We ran HSEsol on Sc6MgZnO2 (Fm-3m) ((110) in-plane biaxial strain of +0.8%) and found that its volume is 17.0 Å³/atom.
When unstrained U3Sb4 (Th3P4 type, I-43d) is measured, the saturation moment per atom is 0.686 μB. We ran DFT-PBEsol on Th3P4-type U3Sb4 (+2.4% biaxial strain in (111), no Poisson relaxation) and found that its net moment is 0.86 μB/atom.
When Pb3Si3N8 (P-6) ((0001) in-plane biaxial strain of +0.8%) is calculated with DFT-PBEsol, the volume is 13.9 Å³/atom.
We ran hybrid DFT (HSE06) on Ga2SiGeO6 (P31m) (pressure: 12 GPa) and found that its calculated band gap is 5.43 eV.